Calculated properties

We ran AM05 on Al<sub>3</sub>Ni<sub>2</sub>PdRh<sub>3</sub>Zn<sub>3</sub> (Imm2) and found that its DOS near E<sub>F</sub> (about ±0.4 eV) is 0.400 states/eV per atom.
When CuSc<sub>2</sub>Si<sub>2</sub> (P4/mbm) is calculated with DFT-r2SCAN, the volume per atom is 16.5 Å³ per atom.
When AlGaGe<sub>2</sub>Pt<sub>2</sub> (P-4m2) is calculated with DFT-PBEsol, the volume per atom is 17.4 Å³ per atom.
We ran PET-OMAD-S (machine-learned potential) on PtV (P4/mmm) and found that its ΔE<sub>f</sub> is -0.58 eV per atom.
We ran PBEsol+D3(BJ) on Ca<sub>2</sub>Zn<sub>3</sub> (P-3m1) and found that its volume per atom is 23.3 Å³ per atom.
We ran DFT-r2SCAN on Sr4Cd4SiGe3 (I4mm) and found that its crystal density is 5.527 g/cm³, its average nearest-neighbor distance ⟨d<sub>NN</sub>⟩ is 3.000 Å, its lattice constant a is 6.434 Å, its cell length c is 15.18 Å and its ⟨d<sub>NN</sub>⟩ (Sr site, 9-fold coordination) is 3.347 Å.
We ran DFT-r2SCAN on AlBa<sub>2</sub>BiO<sub>6</sub> (Fm-3m) and found that its volume per atom is 13.4 Å³ per atom.
We ran DFT (LDA) on Mo<sub>2</sub>S<sub>6</sub>Se<sub>2</sub>VW (P1) (remark: doubtful: it includes the strain energy of another functional's geometry) and found that its E<sub>mix</sub> (ref. WMoS<sub>3</sub>Se and VMoS<sub>3</sub>Se, both Cm) is -1.174 meV per atom.
When Rb2BaMgSb2 (P-4m2) is calculated with PET-OMAD-S (machine-learned potential), the volume per atom is 40.7 Å³ per atom.
When C<sub>3</sub>Zn<sub>2</sub> (C2/m) is calculated with DFT-r2SCAN, the average electron effective mass is 0.86 m0.
We ran DFT-HSE06 on CdIn4P4Se (R3m) (+3.6% shear strain between [1-100] and [11-20]) (remark: without LO-TO splitting) and found that its highest Γ-point phonon frequency is 331 1/cm.
We ran HISS on AlF<sub>6</sub>Y (Fm-3m) and found that its theoretical smallest direct gap is 10.70 eV.
When CuHfPd (I4mm) is calculated with DFT-r2SCAN, the DOS near E<sub>F</sub> (about ±0.2 eV) is 0.358 states/eV per atom, the average Fermi velocity is 5.356 10⁵ m/s, the free-carrier plasma energy averaged over all directions is 4.441 eV, the ħω_p,ab is 4.681 eV, the c-axis Drude plasma frequency is 3.919 eV and the ρ<sub>0λ</sub> averaged over transport directions is 15.11 10⁻¹⁶ Ω m².
We ran DFT-HSE06 on Ba2PbSiSe6 (C2) and found that its average distance d<sub>avg</sub> from Si to the 4 nearest atoms is 2.287 Å and its average distance d<sub>avg</sub> from Pb to the 4 nearest atoms is 2.610 Å.
We ran HSE06+D3(BJ) on Br<sub>2</sub>ClI<sub>6</sub>Sc<sub>3</sub> (Cm) and found that its ΔE<sub>f</sub> is -1.68 eV per atom.
We ran DFT-PBEsol on OsV<sub>2</sub> (P-3m1) (with the lattice vectors of Nb<sub>2</sub>Os) (remark: without LO-TO splitting) and found that its highest Γ-point phonon frequency is 210 1/cm.